1. β-Si3N4(0001) slab terminated by 6.0 NH2 and 6.0 NH per square nanometer of surface, surface N atom (bonded to 2 H and Si, and to F of the adsorbate; donating an H bond to F; level with the adsorbate-free surface's top heavy atom) beside reacted ClF3 (split into ClF2 (with no bond to the surface) and F (on N)), adsorbed at a surface density of 0.67 × 10¹⁴ per cm²: r2SCAN+rVV10 (remark: other products may be lower) shortest bond length N-H 1.03 Å, longest bond length N-H 1.09 Å, bond length N-Si 1.89 Å, bond length N-F (to the adsorbate) 1.43 Å, hydrogen-bond length from H to its acceptor (donated to F) 1.43 Å